DFT results

1. a-HfO2 (6.7 OH/nm²), reaction FC6H4NH2* → FC6H4NH2 at a full inhibitor layer of FC6H4NH2 (bound by FC6H4NH2 + OH* → C6H5NF* + H2O; 3.3 per nm²), in-plane cell area 1.19 nm²: r2SCAN+rVV10 (remark: one patch of a glass that a learned potential made; the saddle may be that of another motion) N-Hf distance at the transition state (a bond that the reaction breaks) 3.49 Å, lower bound on the transition state's imaginary frequency 42 cm-1, zero-point correction to the activation barrier -0.04 eV
2. clean (0001) facet of Ru, reaction Ru(tmm)(CO)3 → Ru(tmm)(CO)2* + CO* (Ru(tmm)(CO)3 = tricarbonyl(trimethylenemethane)ruthenium) at a full inhibitor layer of benzenethiol (bound by PhSH → C6H5S* + ½ H2; 1.9 per nm²), less one molecule per cell,, in-plane cell area 1.57 nm²: r2SCAN+rVV10 (remark: an unconfirmed saddle; the inhibitors move aside, over an unknown barrier) Bader charge of the reacting C atom at the transition state 0.43 e